Compound & System & Method & Remark & Free-surface segregation energy from a substitutional site in bulk Mo (negative if bound) (solute at its most stable site on either fracture surface) [eV] \\
\hline
Sc at the Σ17 (530)[001] symmetrical tilt grain boundary in body-centred cubic Mo & area per solute atom of 0.87 nm² & r2SCAN & not checked against measurements & -1.70 \\